DFT results

crystal; space group; case; theory; remark; log₁₀(N_vac/N_host) for a trapped N fraction of 0.5 at T = 100 °C; log₁₀(N_vac/N_host) for a trapped N fraction of 0.5 at T = 400 °C; log₁₀(N_vac/N_host) for a trapped N fraction of 0.5 at T = 800 °C
Si2W; I4/mmm; N bound to the Si vacancy; DFT-r2SCAN; not checked against measurements; -24.8; -13.8; -8.8